Calculated properties

r2SCAN gives tetragonal AuPt3Ba2Si4 (P-4m2) an interband ε2 (0.5 eV) of 62, an interband ε2 (0.75 eV) of 43, an interband ε2 (1 eV) of 36, an interband ε2 (1.25 eV) of 21, an interband ε2 (1.5 eV) of 20 and an interband ε2 (2 eV) of 13. r2SCAN gives Sm2MnGa6 (Fm-3m) an interband ε2 (0.5 eV) of 31, an interband ε2 (0.75 eV) of 28, an interband ε2 (1 eV) of 27, an interband ε2 (1.25 eV) of 24, an interband ε2 (1.5 eV) of 24 and an interband ε2 (2 eV) of 26. r2SCAN predicts that tetragonal Ni4Nb4TaP4 (I4/m) has an interband ε2 (3 eV) of 18 and an interband ε2 (5 eV) of 11. r2SCAN gives cubic AuMo3N (Pm-3m) an interband ε2 (0.5 eV) of 61, an interband ε2 (0.75 eV) of 51, an interband ε2 (1 eV) of 51, an interband ε2 (1.25 eV) of 41, an interband ε2 (1.5 eV) of 32 and an interband ε2 (2 eV) of 25. r2SCAN predicts that monoclinic Sc3PTe2 (C2/m) has an interband ε2 (3 eV) of 7.7 and an interband ε2 (5 eV) of 9.4. r2SCAN gives monoclinic Zn2Pt3Pd4 (C2/m) an interband ε2 (0.5 eV) of 112, an interband ε2 (0.75 eV) of 76, an interband ε2 (1 eV) of 64, an interband ε2 (1.25 eV) of 45, an interband ε2 (1.5 eV) of 33 and an interband ε2 (2 eV) of 21. r2SCAN predicts that BaCa3Mg8 (R3m) has an interband ε2 (3 eV) of 6.5 and an interband ε2 (5 eV) of 2.2. r2SCAN+U predicts that cubic Mn7SmO12 (Im-3) has an interband ε2 (3 eV) of 1.8 and an interband ε2 (5 eV) of 4.8. r2SCAN gives monoclinic HfYCa2P4 (P2/m) an interband ε2 (3 eV) of 5.4 and an interband ε2 (5 eV) of 9.3. r2SCAN predicts that trigonal Zn2Au2CuZr (P-3m1) has an interband ε2 (0.5 eV) of 75, an interband ε2 (0.75 eV) of 48, an interband ε2 (1 eV) of 35, an interband ε2 (1.25 eV) of 31, an interband ε2 (1.5 eV) of 24 and an interband ε2 (2 eV) of 13. r2SCAN gives SrLaAu3 (Cmcm) an interband ε2 (3 eV) of 6.7 and an interband ε2 (5 eV) of 6.0. r2SCAN predicts that cubic SnRhNiSc (F-43m) has an interband ε2 (3 eV) of 12 and an interband ε2 (5 eV) of 12. r2SCAN+rVV10 predicts that monoclinic CuY4TeSe2 (P2/m) has an interband ε2 (3 eV) of 5.6 and an interband ε2 (5 eV) of 7.3. r2SCAN predicts that hexagonal SnZrMg14 (P-6m2) has an interband ε2 (0.5 eV) of 125, an interband ε2 (0.75 eV) of 94, an interband ε2 (1 eV) of 70, an interband ε2 (1.25 eV) of 51, an interband ε2 (1.5 eV) of 39 and an interband ε2 (2 eV) of 21. r2SCAN gives orthorhombic MoV2 (Fmmm) an interband ε2 (0.5 eV) of 56, an interband ε2 (0.75 eV) of 36, an interband ε2 (1 eV) of 30, an interband ε2 (1.25 eV) of 28, an interband ε2 (1.5 eV) of 29 and an interband ε2 (2 eV) of 27. r2SCAN+rVV10 gives ZrSnSe3S (Pmn21) an interband ε2 (0.5 eV) of 0.50, an interband ε2 (0.75 eV) of 1.7, an interband ε2 (1 eV) of 3.5, an interband ε2 (1.25 eV) of 3.7, an interband ε2 (1.5 eV) of 6.7 and an interband ε2 (2 eV) of 6.9.